Calculated properties

GaAlZn₄Y₆ [C2/m, #12] by PET-OMAD-S (machine-learned potential) => lowest optical-branch frequency at the BZ center (negative for an imaginary mode) 64.93 cm^-1
Ba4ZnIn [P4/mmm] by DFT-PBEsol => lowest optical-branch frequency at the BZ center (negative for an imaginary mode) 23.89 cm^-1, ρab (phonon-limited, 300 K) 38.65 micro-ohm cm, c-axis electron-phonon resistivity at 300 K 144.2 micro-ohm cm, λ 0.327, 300 K electron mean free path 5.483 nm
CaAgSCl [R-3m] by rVV10 => lowest optical-branch frequency at the BZ center (negative for an imaginary mode) 54.00 cm^-1
Al₂In₄PSb₅ [P3m1, #156], ε_biax = +3% in the (0001) plane by PET-OMat-S (machine-learned potential) => lowest optical-branch frequency at the BZ center (negative for an imaginary mode) 24.05 cm^-1
BiTlAg₂I₄Br₂ [P1, #1] by DFT-PBEsol => lowest optical-branch frequency at the BZ center (negative for an imaginary mode) 21.51 cm^-1, orientationally averaged electronic relative permittivity εr,∞ 6.107, direction-averaged n(0) 2.471
TiO [P-62m], -2.4% biaxial strain in the (10-10) plane, other dimensions held by GFN1-xTB (tight binding) => lowest optical-branch frequency at the BZ center (negative for an imaginary mode) 197.2 cm^-1
Sn₂Cu₂Ni₃Co [Fmmm, #69], at p = 3 GPa by DFT-PBEsol => lowest optical-branch frequency at the BZ center (negative for an imaginary mode) 76.03 cm^-1
Mg₂STe [R3m, #160], ε_biax = +4.5% in the (0001) plane by DFT-PBEsol => lowest optical-branch frequency at the BZ center (negative for an imaginary mode) 63.97 cm^-1, isotropic average of the lattice thermal conductivity tensor at 300 K 6.737 W/(m K), κL perpendicular to c at 300 K 7.191 W/(m K), lattice thermal conductivity κL along c at 300 K 5.828 W/(m K), mean phonon thermal conductivity κph at 300 K, excluding phonon-isotope scattering 6.996 W/(m K)
HgLaAsO [P4/nmm, #129] by optB88-vdW+U => lowest optical-branch frequency at the BZ center (negative for an imaginary mode) 28.94 cm^-1
Ta₅TiC₃ [R3, #146] by SevenNet-0 (machine-learned potential) => lowest optical-branch frequency at the BZ center (negative for an imaginary mode) 120.1 cm^-1
BaSe₃ [P4/mbm, #127] by rev-vdW-DF2 => lowest optical-branch frequency at the BZ center (negative for an imaginary mode) -82.85 cm^-1
Ti5Cu3 [P-4m2] by PET-OMat-S (machine-learned potential) => lowest optical-branch frequency at the BZ center (negative for an imaginary mode) 119.2 cm^-1